{"formula": "N on O's site in amorphous In-Zn oxide (In:Zn = 1:2)", "case": "at an O site originally bonded to Zn at 1.96 Å, Zn at 2.03 Å, In at 2.06 Å, In at 2.46 Å, Fermi level at the conduction band minimum, against ½N2 and ½O2", "xc": "DFT-r2SCAN", "remark": "a learned potential made the glass; not checked against measurements, and a related check on crystals missed; one site in one model", "E^f (q = +1) [eV]": 4.96, "E^f (q = -1) [eV]": 4.11}
{"formula": "SiC adsorbed on Al/Co-terminated CoAl(110)", "xc": "rev-vdW-DF2", "remark": "this method missed its lab check", "formation energy E_f with respect to gaseous CH4, SiH4 and H2 [eV]": 1.49}
{"formula": "tailed-C7 adsorbed on Mo(110)", "case": "tailed-C7: a ring of six bare carbon atoms with a seventh on it", "xc": "RPBE//rev-vdW-DF2", "remark": "the same calculation in rev-vdW-DF2 missed its lab check", "formation energy referenced to gas-phase CH4 and H2 [eV]": 10.91}
{"formula": "two H trapped at one O vacancy in amorphous InGaZnO4", "case": "averaged across sites, E_F at the CBM, relative to half the O2 and half the H2 energies", "xc": "DFT-r2SCAN", "remark": "a learned potential made the glass; not checked against measurements", "E^f (q = +2) [eV]": 2.44}
{"formula": "interstitial F in amorphous In-Ga oxide (In:Ga = 1:5)", "case": "at a site where it rests at charge -1 as a fluoride ion, with F bonded to Ga at 1.93 Å, Ga at 1.99 Å, Fermi level at the conduction band minimum, against ½F2", "xc": "DFT-HSE06", "remark": "a learned potential made the glass; not checked against measurements; one site in one model", "E^f (q = -1) [eV]": -3.53}
{"formula": "CH2OH adsorbed on the Ni (111) facet", "xc": "r2SCAN+rVV10//rev-vdW-DF2", "remark": "the same calculation in rev-vdW-DF2 missed its lab check", "formation energy E_f with respect to gaseous CH4, H2O and H2 [eV]": 1.15}
{"formula": "SiHCl2 on the CH2CHCH2-modified CoSi2(111) slab (silicon termination, initial CH2CHCH2 surface density 6.3 per nm²)", "case": "1.12 nm² surface supercell", "xc": "RPBE//rev-vdW-DF2", "remark": "the same calculation in rev-vdW-DF2 missed its lab check on clean surfaces; the surface itself rearranges; an adsorbed state may be short-lived; the search may have missed a lower arrangement of the layer", "formation energy E_f with respect to gaseous HCl, SiH4 and H2 [eV]": 0.27}
{"formula": "CNC(CH2)NC(ads) on N-precovered Ru(0001) with an N areal density of 3.9 × 10^14 cm⁻²", "case": "1.02 nm² surface supercell", "xc": "optB88-vdW//rev-vdW-DF2", "remark": "the same calculation in rev-vdW-DF2 missed its lab check on clean surfaces; the layer rearranges into a higher form than its reference, and a lower one may exist; the search may have missed a lower arrangement of the layer", "formation energy E_f with respect to gaseous CH4, NH3 and H2 [eV]": 6.52, "change in E_ads with respect to the pristine surface (positive = less strongly bound) [eV]": 1.14}
{"formula": "interstitial H2O (molecular or as 2 OH) in a-In-Ga-Zn-O with In:Ga:Zn = 2:1:1", "case": "at a site beside a void where it rests at charge 0 as two hydroxyls, with O bonded to Ga at 1.99 Å, In at 2.17 Å, In at 2.49 Å, and O bonded to In at 2.04 Å, In at 2.15 Å, Fermi level at the conduction band minimum, against water vapour", "xc": "HISS", "remark": "a learned potential made the glass; not checked against measurements, and a related check on crystals missed; without dispersion; one site in one model", "E^f (q = 0) [eV]": -1.71}
{"formula": "an O vacancy near the interface of SiO2 on GaN(1-100)", "case": "0.7 Å into the amorphous SiO2 from interface 2, at a site bonded to 1 Ga + 1 Si, Fermi level at the VBM of GaN, against O2 molecules", "xc": "DFT-HSE06", "remark": "one site in one model; not checked against measurements", "defect formation energy E_f for q = 0 [eV]": 4.19}
{"formula": "CFC(O)O adsorbed on the Ir (111) facet", "xc": "RPBE//rev-vdW-DF2", "remark": "the same calculation in rev-vdW-DF2 missed its lab check", "E_f (vs. H2O(g), CH4(g), HF(g), H2(g)) [eV]": 4.95}
{"formula": "RhH adsorbed on the Rh (111) facet", "xc": "r2SCAN+rVV10//rev-vdW-DF2", "remark": "the same calculation in rev-vdW-DF2 missed its lab check; the slab's lower magnetic state isn't used", "formation energy using bulk rhodium and the gas-phase H2 molecule as references [eV]": 0.94}
{"formula": "Ta(CH3O)3 adsorbed on Al-terminated Al3Ta(110)", "xc": "rev-vdW-DF2", "remark": "this method missed its lab check", "formation energy referenced to solid Ta and gas-phase CH4, H2O and H2 [eV]": -0.31}
{"formula": "interstitial O in amorphous In-Ga-Zn oxide (In:Ga:Zn = 1:4:1)", "case": "at a site where it rests at charge 0 as a peroxide ion, with O bonded to In at 2.19 Å, In at 2.19 Å, and O bonded to Ga at 1.87 Å, In at 2.27 Å, Fermi level at the conduction band minimum, against ½O2", "xc": "HISS", "remark": "a learned potential made the glass; not checked against measurements, and a related check on crystals missed; a single hole may be bound too weakly; one site in one model; includes a lasting rearrangement of the glass; a lower form of another sort isn't counted", "E^f (q = -1) [eV]": -1.03}
{"formula": "N on O's site in amorphous In-Zn oxide (In:Zn = 2:1)", "case": "at an O site originally bonded to In at 2.13 Å, In at 2.17 Å, In at 2.18 Å, In at 2.24 Å, Fermi level at the conduction band minimum, against ½N2 and ½O2", "xc": "DFT-r2SCAN", "remark": "a learned potential made the glass; not checked against measurements, and a related check on crystals missed; a single hole may be bound too weakly; one site in one model", "E^f (q = 0) [eV]": 4.81}
{"formula": "surface-bound SiH2SiH2 on silicon-terminated tetragonal MoSi2(112)", "xc": "optB88-vdW//rev-vdW-DF2", "remark": "the same calculation in rev-vdW-DF2 missed its lab check; some starts fell apart, so it may be short-lived", "formation energy referenced to gas-phase SiH4 and H2 [eV]": -1.06}
{"formula": "MoO2(NH)Br2/β-Mo2N(001) (mixed Mo/N termination)", "xc": "r2SCAN+rVV10//rev-vdW-DF2", "remark": "the same calculation in rev-vdW-DF2 missed its lab check; some starts fell apart, so it may be short-lived", "E_form (ref. Mo(s), HBr(g), NH3(g), H2O(g), H2(g)) [eV]": -5.98}
{"formula": "one added water molecule (whole or as two hydroxyls) in amorphous In-Ga oxide (In:Ga = 2:1)", "case": "at a site beside a void where it rests at charge 0 as a whole molecule, with O bonded to In at 2.39 Å, Fermi level at the conduction band minimum, against water vapour", "xc": "DD-PBE0", "remark": "a learned potential made the glass; not checked against measurements, and a related check on crystals missed; without dispersion; one site in one model", "E^f (q = 0) [eV]": -0.39}
{"formula": "Cp adsorbed on Si-terminated TaSi2(10-12)", "xc": "optB88-vdW//rev-vdW-DF2", "remark": "the same calculation in rev-vdW-DF2 missed its lab check", "formation energy referenced to gas-phase CH4 and H2 [eV]": 5.19}
{"formula": "SiCl2F surface species on a NbSi2(10-12) slab with silicon termination", "xc": "optB88-vdW//rev-vdW-DF2", "remark": "the same calculation in rev-vdW-DF2 missed its lab check", "E_f (vs. HF(g), SiH4(g), HCl(g), H2(g)) [eV]": -3.76}
{"formula": "CH3N(CH3)CH2CH on a NiSi(010) surface terminated by both Ni and Si atoms (indexed with b < a < c)", "xc": "RPBE//rev-vdW-DF2", "remark": "the same calculation in rev-vdW-DF2 missed its lab check", "formation energy E_f with respect to gaseous CH4, NH3 and H2 [eV]": 4.32}
{"formula": "CH2CHC/PtSi(011), Si-terminated, axes b < a < c", "xc": "RPBE//rev-vdW-DF2", "remark": "the same calculation in rev-vdW-DF2 missed its lab check", "formation energy referenced to gas-phase CH4 and H2 [eV]": 4.50}
{"formula": "Cp adsorbed on Al/Ir-terminated IrAl(110)", "xc": "r2SCAN+rVV10//rev-vdW-DF2", "remark": "the same calculation in rev-vdW-DF2 missed its lab check", "formation energy referenced to gas-phase CH4 and H2 [eV]": 5.29}
{"formula": "O-site N dopant in amorphous InGaZnO (In/Ga/Zn = 3/2/1)", "case": "Fermi energy at the conduction band edge, ½N2 and ½O2 reference states, O site formerly bound to Ga (1.82 Å), Zn (1.88 Å), In (2.14 Å)", "xc": "DFT-r2SCAN", "remark": "a learned potential made the glass; not checked against measurements, and a related check on crystals missed; a single hole may be bound too weakly; one site in one model", "E^f (q = 0) [eV]": 4.40}
{"formula": "atomic Al adsorbed on Al/Sc-terminated Al3Sc(111)", "xc": "r2SCAN+rVV10//rev-vdW-DF2", "remark": "the same calculation in rev-vdW-DF2 missed its lab check", "E_f vs. bulk Al [eV]": 0.04}
{"formula": "a-In-Ga-Zn-O (In:Ga:Zn = 3:1:1) containing an O_i defect", "case": "at a site where it rests at charge 0 as a peroxide ion, with O bonded to In at 2.16 Å, In at 2.26 Å, In at 2.42 Å, and O bonded to In at 2.23 Å, In at 2.30 Å, In at 2.35 Å, Fermi level at the conduction band minimum, against ½O2", "xc": "HISS", "remark": "a learned potential made the glass; not checked against measurements, and a related check on crystals missed; a single hole may be bound too weakly; one site in one model", "E^f (q = -1) [eV]": 0.15}
{"formula": "interstitial chlorine in amorphous gallium zinc oxide (Ga:Zn = 2:1)", "case": "at a site where it rests at charge -1 as a chloride ion, with Cl bonded to Zn at 2.48 Å, Zn at 2.56 Å, Ga at 2.70 Å, Zn at 2.77 Å, Fermi level at the conduction band minimum, against ½Cl2", "xc": "DFT-r2SCAN", "remark": "a learned potential made the glass; not checked against measurements; one site in one model", "E^f (q = -1) [eV]": -2.01}
{"formula": "C vacancy near the interface of SiO2 on 4H-SiC(11-20)", "case": "6.8 Å into the 4H-SiC from interface 2, at a site bonded to 4 Si, Fermi level at the VBM of 4H-SiC, against graphite", "xc": "DFT-r2SCAN", "remark": "one site in one model; not checked against measurements", "defect formation energy E_f for q = +2 [eV]": 2.33, "defect formation energy E_f for q = +1 [eV]": 3.48, "defect formation energy E_f for q = 0 [eV]": 4.81, "defect formation energy E_f for q = -1 [eV]": 7.16, "defect formation energy E_f for q = -2 [eV]": 9.51}
{"formula": "O-site N dopant in amorphous InGaZnO (In/Ga/Zn = 2/3/1)", "case": "Fermi level at E_c, reference states 1/2 N2 and 1/2 O2, first shell of the O site before defect formation: Ga 1.91 Å, Zn 1.95 Å, Zn 1.98 Å, In 2.20 Å", "xc": "DFT-r2SCAN", "remark": "a learned potential made the glass; not checked against measurements, and a related check on crystals missed; a single hole may be bound too weakly; one site in one model", "E^f (q = 0) [eV]": 4.50}
{"formula": "CH3NCH on Si-terminated MnP-type RhSi(011), axes b < a < c", "xc": "RPBE//rev-vdW-DF2", "remark": "the same calculation in rev-vdW-DF2 missed its lab check", "formation energy E_f with respect to gaseous CH4, NH3 and H2 [eV]": 2.84}
{"formula": "interstitial H near the interface of Al2O3 on As-terminated In0.5Ga0.5As(001)", "case": "1.3 Å into the In0.5Ga0.5As from interface 2, the lower As-terminated (001) face of In0.5Ga0.5As against Al2O3, bonded to 1 As at charge +1, bonded to 1 As at charge -1, Fermi level at the VBM of In0.5Ga0.5As, against H2 molecules", "xc": "HISS", "remark": "one site in one model; not checked against measurements", "defect formation energy E_f for q = +1 [eV]": -0.89}
{"formula": "oxygen vacancy (V_O) in the vicinity of the β-Ga2O3(-201)/amorphous Al2O3 interface", "case": "0.8 Å into the β-Ga2O3 from interface 2, at a site bonded to 3 Ga, Fermi level at the VBM of β-Ga2O3, against O2 molecules", "xc": "DFT-HSE06", "remark": "one site in one model; includes a wider rearrangement of the stack; not checked against measurements", "defect formation energy E_f for q = +2 [eV]": -1.91}